Simulation summary

Crystal; Case; Method; Remark; Result
SiO2(101) (α-cristobalite, single SiOH: 4.9 nm⁻²); "surface O atom (bonded to H and Si, and to Sr of the adsorbate; 0.4 Å below the adsorbate-free surface's top heavy atom) beside intact adsorbed Sr(C5Me5)2, coverage 0.61 per nm²"; r2SCAN+rVV10; at best metastable, as a reacted form is lower; "oxygen–hydrogen bond length 1.01 angstrom; oxygen–silicon bond length 1.62 angstrom; surface–adsorbate O–Sr bond length 2.79 angstrom"
clean Ta(110) surface; O atom (bonded to H and C, and to Ta of the surface) of intact adsorbed acetylacetone (enol), coverage 0.81 per nm²; r2SCAN+rVV10; -; "oxygen–hydrogen bond length 0.97 angstrom; oxygen–carbon bond length 1.47 angstrom; bond length between adsorbate O and surface Ta 2.18 angstrom; height z (z = 0 at the top heavy atom of the adsorbate-free surface) 2.3 angstrom"
bare hexagonal La2O3(0001); "O atom (bonded to H and C, and to La of the surface; donating an H bond to O) of intact adsorbed acetylacetone (enol), coverage 0.83 per nm²"; r2SCAN+rVV10; at best metastable, as a reacted form is lower; "oxygen–hydrogen bond length 1.00 angstrom; oxygen–carbon bond length 1.43 angstrom; bond length between adsorbate O and surface La 2.59 angstrom; H···acceptor distance of the hydrogen bond donated to O 1.62 angstrom; height z (z = 0 at the top heavy atom of the adsorbate-free surface) 1.8 angstrom"
hydroxylated (-111) face of monoclinic-phase HfO2 bearing 2.3 terminal and 2.3 bridging OH groups per square nanometer; "surface O atom (bonded to H and Hf, and to Si of the adsorbate; 0.2 Å above the adsorbate-free surface's top heavy atom) beside intact adsorbed SiF2, coverage 0.76 per nm²"; r2SCAN+rVV10; -; "oxygen–hydrogen bond length 0.96 angstrom; oxygen–hafnium bond length 2.25 angstrom; surface–adsorbate O–Si bond length 1.76 angstrom"
clean W(110) surface; O atom (bonded to H and O, and to W of the surface) of intact adsorbed H2O2, coverage 0.88 per nm²; r2SCAN+rVV10; at best metastable, as a reacted form is lower; "oxygen–hydrogen bond length 0.97 angstrom; O-O bond distance 1.50 angstrom; bond length between adsorbate O and surface W 2.19 angstrom; height z (z = 0 at the top heavy atom of the adsorbate-free surface) 2.3 angstrom"
hydroxylated (001) surface of anatase TiO2 with 4.7 terminal OH groups per nm²; "surface O atom (bonded to H and Ti, and to B of the adsorbate; donating an H bond to O; 0.1 Å below the adsorbate-free surface's top heavy atom) beside intact adsorbed BF3, coverage 0.78 per nm²"; r2SCAN+rVV10; the real surface's full reconstruction is left out; "oxygen–hydrogen bond length 1.03 angstrom; oxygen–titanium bond length 1.88 angstrom; surface–adsorbate O–B bond length 1.55 angstrom; H···acceptor distance of the hydrogen bond donated to O 1.44 angstrom"
Si(100)-2×1 surface saturated with H–Si–Si–NH2 dimers, all oriented the same way within a row; "O atom (in CH2O2; bonded to H and C) of reacted HCOOH (inserted into a surface Si-Si bond), coverage 0.85 per nm²"; r2SCAN+rVV10; other products may be lower; "oxygen–hydrogen bond length 0.97 angstrom; oxygen–carbon bond length 1.43 angstrom; height z (z = 0 at the top heavy atom of the adsorbate-free surface) 0.3 angstrom"